Computed values

We ran r2SCAN+rVV10 on a niobium-on-cadmium substitution (NbCd) in cadmium telluride and found that its net atomic charge of Nb from Bader analysis, defect charge state +2 is 1.35 e, its net atomic charge of Nb from Bader analysis, defect charge state +1 is 1.23 e and its net atomic charge of Nb from Bader analysis, defect charge state 0 is 1.05 e.